Simulation summary

crystal  symmetry  system  method  remark  result
amorphous InGaZnO4 of low density (5.53 g/cm³)  -  O atom (bonded to 2 In and 1 Ga; 3.05 Å from the defect) at interstitial H (charge -1; as H on metal; nearest metals In at 1.8 Å, In at 2.0 Å, In at 3.3 Å, Zn at 3.4 Å and Ga at 3.4 Å)  r²SCAN  not checked against measurements; a learned potential made the glass; usually not the lowest form at this charge; without the cell's charged background, about 0.2 eV higher per unit of positive charge; with the core hole its sign may differ  initial-state O 1s core-level shift (CLS) from the mean O binding energy in the defect-free film -0.37 eV; O 1s binding energy shift in the initial-state approximation, relative to the same atom without the defect -0.28 eV
cubic Al (aluminium)  Fm$\bar{3}$m, #225  cleavage fracture on a (111) plane decorated with La_Al substitutional defects, 3.63 La per nm² or 1 per 4 primitive cells of the plane, neutral cell, cut between atomic planes 2.30 Å apart  RPBE on rescaled r2SCAN geometries  the same calculation in r2SCAN missed its lab check; the guests by themselves already part the crystal  relaxed ΔW$_{sep}$ per La atom (bulk-to-surface E$_{seg}$, negative if embrittling) -1.20 eV; change in relaxed work of separation ΔW$_{sep}$/W$_{sep}$,0 relative to the pure crystal -44.4 %
amorphous In-Ga-Zn oxide (In:Ga:Zn = 1:2:1)  -  O atom (bonded to 2 Ga and 1 Zn; to 1 In, 2 Ga and 1 Zn without the defect; 2.02 Å from the defect) at interstitial H (charge -1; as a hydroxyl; nearest metals Ga at 2.4 Å, Zn at 2.5 Å, Zn at 2.5 Å, In at 2.6 Å and Ga at 2.8 Å)  r²SCAN  such values missed their lab check; a learned potential made the glass; metals trap two of the electrons, and in HSE06 such forms are almost never as stable as charge +1  ¹⁷O quadrupolar coupling constant C_Q 3.50 MHz; electric field gradient asymmetry parameter 0.77
zinc-doped ZrO$_2$ in the polar Pca2_1 phase, Zn on 3.12% of cation sites with compensating V_O on 1.56% of O sites  -  stress-free, one quasi-random Zr31ZnO63 cell  HSE06  -  one third of the trace of the static dielectric tensor at fixed strain 24.8; long-axis (a) static dielectric constant, strain-clamped 20.7; clamped static relative permittivity along b 26.3; ε$_{33}$^S (static, polar axis c) 27.3
Si (elemental silicon)  -  substitutional bismuth dopant neighboring an interstitial nitrogen atom, charge +2, atom: Bi with 4 Si at 2.64 to 2.77 Å, part of the defect  PBEsol ΔSCF on r2SCAN geometries  such values missed their lab check, which had only other elements; one k-point can split like atoms by about 0.3 eV; the frozen core may make Bi's shifts too large; less sure, as charge may have moved towards the hole  Bi 4f XPS chemical shift vs. Bi on the Si site (q = +1) 0.20 eV
gas-phase reaction RhCp(chd) + NH3 → Rh(NH2)(chd) + CpH  -  chd: 1,3-cyclohexadiene  r2SCAN-D4//ωB97M-V  not checked against measurements; the saddle lies below the separated products; the barrier from the reactants' complex may be much higher  ΔH^‡ at 298 K for one step, referenced to isolated reactants 134.1 kJ/mol
β-trisilicon tetranitride  -  magnesium on the silicon site, net spin 2 μB at charge 0 and 1 μB at charge -1  r2SCAN + one-dimensional multiphonon theory with HSE06 coupling  depends on the cell's size; from an extrapolated curve; near or past the s-wave limit, so it only shows fast capture; such values missed their lab check badly, and real capture can be far faster  direct NMP hole capture cross section, 300 K, charge state -1 7e-13 cm²
cubic Pd (palladium)  Fm$\bar{3}$m, #225  C–vacancy complex  RPBE on rescaled r2SCAN geometries  not checked against measurements; run without spin, though r2SCAN would give the crystal moments; a site further from the vacancy may bind it more  log10 of the vacancy-to-host-atom ratio at which half of the carbon is trapped at 100 °C -1.0; log10 of the vacancy-to-host-atom ratio at which half of the carbon is trapped at 400 °C -0.9; log10 of the vacancy-to-host-atom ratio at which half of the carbon is trapped at 800 °C -0.8